At the LAK on r2SCAN geometries level, a Ga atom (with a share of the trapped electrons; neighbours O at 1.92, 1.93 and 1.96 Å; nearest metal Zn at 2.49 Å; 1.6 Å from the defect) at an O vacancy holding one H (charge -1; as H on metal; the missing O was bonded to 2 Ga and 1 Zn; nearest metals Ga at 1.6 Å, Zn at 1.6 Å, Ga at 1.9 Å, Zn at 3.6 Å and Ga at 3.8 Å) in amorphous InGaZnO4 (remark: such values missed their lab check; a learned potential made the glass; metals trap two of the electrons, and in HSE06 such forms are almost never as stable as charge +1; includes a lasting rearrangement of the glass) shows a nuclear quadrupole coupling constant C_Q of ⁷¹Ga of 27.5 MHz and a quadrupolar asymmetry of 0.74.